{"compound": "nitrogen vacancy with an added sulfur atom near the interface of Al2O3 deposited on GaN(0001)", "system": "1.5 Å into the GaN from interface 1, the Ga face, (0001), of GaN against Al2O3", "method": "HISS", "remark": "one site in one model; the defect moves or rebonds away from this site; includes a wider rearrangement of the stack; not checked against measurements", "energy released on binding a free S atom, with the defect in charge state +1 both before and after [eV]": 4.41, "E_bind(S) (isolated-atom reference, exothermic positive, EF at midgap of GaN) [eV]": 4.41}
{"compound": "C dangling bond with three Si neighbors and an added S atom near the polar 4H-SiC/SiO2 interface", "system": "0.9 Å into the 4H-SiC from interface 2, the C face, (000-1), of 4H-SiC against SiO2", "method": "DFT (r2SCAN)", "remark": "one site in one model; the site was built around H, so may be tight; a lower structure may be missing; its depth differs with its charge; not checked against measurements", "energy released on binding a free S atom, with the defect in charge state 0 both before and after [eV]": 2.54, "energy released on capture of an isolated sulfur atom from vacuum (EF − EV = 0 in 4H-SiC) [eV]": 2.84, "binding energy relative to an isolated S atom with the Fermi level at midgap of 4H-SiC (positive = bound) [eV]": 2.54}